TiTa2Ir (space group P42/mmc) by r²SCAN → resistivity at 300 K 27.8 μΩ cm
HfTaTi2N4 (space group Pmm2, orthorhombic), using the HfZrTi2N4 cell parameters by PBEsol → resistivity at 300 K 23.6 μΩ cm
RuPd (space group P4/nmm, tetragonal) by r²SCAN → resistivity at 300 K 9.7 μΩ cm
Ti3MoRh2 (space group P4/mmm, tetragonal) by r²SCAN → resistivity at 300 K 29.0 μΩ cm